Computed values

| compound | space group | system | method | volume [Å³ per atom] |
|---|---|---|---|---|
| CsKCu₂C₄ | P4/mmm, No. 123 | (001) plane strained biaxially by +1.5% | PET-OMat-S (machine-learned potential) | 27.2 |